pristine surface of amorphous InGaZnO₄, surface Ga atom (bonded to 4 O, and to Cl of the adsorbate; 1.9 Å below the adsorbate-free surface's top heavy atom) beside intact adsorbed BCl3, surface coverage 0.86 nm⁻² by r2SCAN+rVV10 (remark: one small patch, and a learned potential made the glass; partly dissociated, with a bond stretched by over 18%; at best metastable, as a reacted form is lower) => distance from Ga to its nearest bonded O neighbour 1.82 Å, longest Ga–O bond 2.04 Å, Ga–Cl bond length to the adsorbate 2.38 Å